Simulation summary

Formula & Space group & Theory & Lowest optical phonon at the zone centre (negative if imaginary) [cm⁻¹] \\
\hline
rhombohedral AlN$_{2}$Y & #166 & TPSS & 162.8 \\
trigonal S$_{6}$SnSr$_{2}$Zr & #164 & SevenNet-0 (machine-learned potential) & -122.2 \\